compound; space group; theory; bulk modulus B0 [GPa]
Zr6CuP2; P-62m; PET-OMat-S (machine-learned potential); 124
W₂IrRh intermetallic; P4/mmm, No. 123; PET-OMAD-S (machine-learned potential); 301